Simulation summary

W in place of one Si atom 4.4 Å below the Si-terminated C54-TiSi2(111) surface, axes a < b < c by rev-vdW-DF2 (remark: the clean surface is partly reconstructed) → height h of W above the top atoms of the bare surface -4.42 Å, W displacement from the ideal lattice site 0.22 Å, shortest d(W–Si) 2.53 Å, shortest d(W–Ti) 2.58 Å, Bader net atomic charge Q(W) -0.31 e, maximum host-atom displacement 0.14 Å
W_Rh in RhSi(011) (structure type MnP, Si termination, depth 3.3 Å), b < a < c setting by rev-vdW-DF2 → height h of W above the top atoms of the bare surface -3.17 Å, W displacement from the ideal lattice site 0.17 Å, shortest d(W–Si) 2.50 Å, shortest d(W–Rh) 2.77 Å, Bader net atomic charge Q(W) 0.36 e, maximum host-atom displacement 0.15 Å